First-principles data

According to DFT (LDA), AlIn3Ga2N6 (aluminum indium gallium nitride) in P1 (remark: doubtful: it includes the strain energy of another functional's geometry) has an energy of mixing from AlIn5N6 and AlGa5N6 in the P31m structure of 11.70 meV/atom.